DFT results

compound & symmetry & system & method & remark & result \\
\hline
Cs2Co2Ga2O7 (cesium cobalt gallium oxide) & C2/m, no. 12 & - & DFT-r2SCAN & - & largest spin moment on one atom 2.880 μB \\
SrCaSn2O6 & P4/mmm & - & DFT-PBE & - & mean electron effective mass 0.21 electron masses \\
Bi2Sb2S3Se3 & R3m & - & PET-OMat-S+D3(BJ) (machine-learned potential) & - & bulk modulus 34 GPa \\
Hf4ZrSe10 (hafnium zirconium selenide) & - & 2D sheet & DFT-r2SCAN & - & ionization potential 5.95 eV \\
Fe2CoNi5 & Pmmm & -1.6% biaxial strain in the (100) plane & SevenNet-0 (machine-learned potential) & - & volume 10.9 Å³ per atom \\
AuCuSn8 intermetallic & C222, no. 21 & - & vdW-DF-cx & doubtful & density of states within about 0.2 eV of the Fermi level 0.468 states/eV per atom \\
PbZnBiCl (lead zinc bismuth chloride) & P-6m2, no. 187 & at the lattice parameters of PbZnBiBr & DFT (LDA) & - & calculated band gap 0.00 eV \\
AlB2-type TiB2 & P6/mmm, no. 191 & - & PET-OMat-S (machine-learned potential) & - & lowest optical phonon at the zone centre (negative if imaginary) 501.4 cm⁻¹ \\
Sc4Al3N7 & R-3m & R-3m order with 14% unlike pairs & SCAN & doubtful: it includes the strain energy of another functional's geometry & formation energy -1.83 eV per atom \\
In2GaScN4 (indium gallium scandium nitride) & I-4, no. 82 & ε_biax = +1.6% in the (100) plane & DFT-PBEsol & - & mean electron effective mass 0.27 electron masses \\
SbBP2 & P3m1 & - & DFT (LDA) & - & density of states within about 0.4 eV of the Fermi level 0.270 states/eV per atom \\
GeSe & - & 2D sheet & DFT (LDA) & doubtful & electron affinity 3.86 eV \\